DFT results

## bare WC(0001), ending in W versus amorphous SiO2 with 4.1 OH per nm², initial uptake of MoCl5 after the inhibitor aniline (100 Pa; a layer with a one-molecule gap in each cell wherever it stays), precursor pressure of 10 Pa
transition-state theory on rev-vdW-DF2//r2SCAN+rVV10 (no better than guessing on published processes) results
remark: this method missed its lab check on sticking probabilities; first steps on ideal surfaces, not a film's selectivity; one patch of a glass that a learned potential made; the slab has a lower form; this approach missed its lab check on selectivity; uptake on SiO2 may be too low; uptake on WC(0001) is rough
orders of magnitude in uptake-rate ratio, WC(0001) over SiO2, at 250 °C: 2
orders of magnitude in uptake-rate ratio, WC(0001) over SiO2, at 400 °C: 2.5
orders of magnitude in uptake-rate ratio, WC(0001) over SiO2, at 550 °C: 2.8